When a free-standing 1.96 nm thick (0001) film of ditantalum nitride (P-3m1) (12 atomic layers thick, terminated on each side by Ta 1.26 Å above the next N plane before relaxation, current in the [1-100] direction at 300 K) is calculated with PBEsol + non-self-consistent spin-orbit coupling on rescaled r2SCAN geometries (remark: not checked against measurements), the width-normalized ballistic conductance is 14.6 G₀/nm, the G_ballistic/A is 0.580 ×10¹⁵ S/m², the ballistic conductance per unit area normalised by its bulk value is 0.879 and the conductivity relative to bulk at the same constant relaxation time is 0.606.
When an O atom (bonded to 3 Ga; to 4 Ga without the defect; 3.60 Å from the defect) at an O vacancy (charge 0; the missing O was bonded to 4 Ga; nearest metals Ga at 2.0 Å, Ga at 2.1 Å, Ga at 2.3 Å, Ga at 2.3 Å and Ga at 3.1 Å) in amorphous Ga2O3 is calculated with r2SCAN meta-GGA (remark: not checked against measurements; a learned potential made the glass; with the core hole its sign may differ), the O 1s BE shift (initial state only) vs. mean O BE of the defect-free film is -0.24 eV and the initial-state oxygen 1s core-electron binding energy minus that of the same atom without the defect is 0.10 eV.